Simulation summary

Crystal	Space group	Case	Theory	Calculated energy band gap [eV]
C₁₀H₁₆N₂Se₂	P1̄, No. 2	at 1 GPa	DD-RSH-CAM	4.77
Y₂SeO₆	I4̄2m, No. 121	-3% biaxial strain in the (110) plane	r²SCAN	4.25
Bi₃NbO₇	C222₁, No. 20	+2.4% biaxial strain in the (010) plane	DD-RSH-CAM	3.33
MgGe₂	I4/mmm, No. 139	-	MS-B86bl	0.00